[PBEsol] As3Gd2Ir4Mn (P-4m2): atomic volume = 17.2 Å³/atom
[PBE0] BeCdSnO4 (I-4): computed bandgap energy = 3.96 eV
[HSE06] ZnTe (zinc telluride) (P6422), under biaxial strain of -2.4% in the (11-20) plane: lattice parameter a = 4.257 Å, c lattice constant = 9.492 Å, mass per unit volume = 6.319 g/cc, nearest-neighbor distance averaged over all atoms = 2.661 Å, minimum first-shell coordination distance d_min of Te = 2.657 Å, maximum distance from Te to its first-shell neighbors = 2.691 Å [experiment: unstrained ZnTe (sphalerite type, F-43m): density 5.641 g/cm³ (298 K, X-ray diffraction)]
[SCAN] Bi4Sn3 (P-43m), at a pressure of 2 GPa: atomic volume = 35.2 Å³/atom